DFT results

| compound | case | method | remark | ¹¹⁵In C_Q [MHz] | EFG asymmetry parameter η |
|---|---|---|---|---|---|
| non-crystalline In–Ga–Zn oxide with [In]:[Ga]:[Zn] = 10:1:1 | In atom (bonded to 4 O; 3.67 Å from the defect) at an O vacancy with one H 3.1 Å away (charge -1; as H on metal; the missing O was bonded to 4 In; the metals nearest to the vacant site are In at 1.7 Å, In at 1.9 Å, In at 2.2 Å, In at 3.1 Å and In at 3.7 Å) | r2SCAN | such values missed their lab check, which had only other elements; a learned potential made the glass; it may ionize in a larger cell; metals trap two of the electrons, and in HSE06 such forms are almost never as stable as charge +1 | 107 | 0.87 |
| non-crystalline In–Ga–Zn oxide with [In]:[Ga]:[Zn] = 3:2:1 | In atom (bonded to 5 O; to 6 O without the defect; 2.61 Å from the defect) at an O vacancy holding one H (charge -1; as H on metal; the missing O was bonded to 2 In, 1 Ga and 1 Zn; nearest metals Zn at 1.8 Å, Ga at 2.0 Å, In at 2.2 Å, In at 2.6 Å and In at 3.3 Å) | r2SCAN | such values missed their lab check, which had only other elements; a learned potential made the glass; it may ionize in a larger cell; metals trap two of the electrons, and in HSE06 such forms are almost never as stable as charge +1; includes a lasting rearrangement of the glass | 253 | 0.84 |